SnCd3Se2Te2 (Pm), on the lattice of SnGe3Se2Te2 by PBEsol -> electronic density of states near the Fermi level (within about 0.2 eV) 0.243 states/eV per atom